{"compound": "VSnMnF6", "space_group": "P-31c, #163", "method": "r2SCAN+U", "relative change in magnetic moment per unit volumetric strain, (dM/M)/(dV/V)": 0.03, "bulk modulus under hydrostatic loading [GPa]": 65.7}
{"compound": "IrCu2Sr3O9", "space_group": "P-3m1, #164", "method": "r2SCAN", "relative change in magnetic moment per unit volumetric strain, (dM/M)/(dV/V)": -0.48, "bulk modulus under hydrostatic loading [GPa]": 151}